Q: What does DD-PBE0 on HSE06 geometries give for the Bi–vacancy pair (V_Si–Bi_Si) in diamond cubic Si (charge -1, spin 1, about C3v symmetry)?
A: The total net spin on bismuth atoms is 0.02 electrons and the total net spin on silicon atoms is 1.98 electrons.